Cs4Fe2O5 [C2/c], magnesium at the iron position, site fraction 1/8 / HSE (remark: not the ground state; doubtful: it includes the strain energy of another functional's geometry) / substitution energy E_sub 0.01 eV
Fe7CoB4 [Amm2], copper at the iron position (site 2 of 5), site fraction 1/21 / HSE / substitution energy E_sub 0.95 eV